TaNb4C4N (C2/m) | linear response in r2SCAN | electron-phonon coupling λ: 1.15
trigonal Sn2Sb2Te2Se3 (P-3m1) | r2SCAN | formation energy: -0.3 eV per atom